Simulation summary

Crystal, Space group, Method, Splitting of the top two valence bands [eV]
Ba2SeICl, P3m1, r2SCAN+rVV10, 0.01
Cd2 Na14 O9, P-3, r2SCAN meta-GGA, 0.00
pyrite-type zinc peroxide, -, r2SCAN meta-GGA, 0.00
K4BeBi2, R-3m, r2SCAN+rVV10, 0.00